Simulation summary

formula	space group	theory	electron mobility at 300 K (mean over directions) [cm²/(V s)]	hole mobility at 300 K (mean over directions) [cm²/(V s)]
SnTeS4	P2/m	PBEsol on HSE06 bands with spin–orbit coupling	56.68	16.39